gaseous MoO2Cl2(NHMe2)⁻, doublet, anion of: dichloro(dimethylamine)dioxomolybdenum | ωB97X-D3(BJ) | Hirshfeld spin population per O atom: 0.06 | Hirshfeld spin population per Cl atom: 0.05 | Hirshfeld spin population on the dimethylamine ligand: 0.03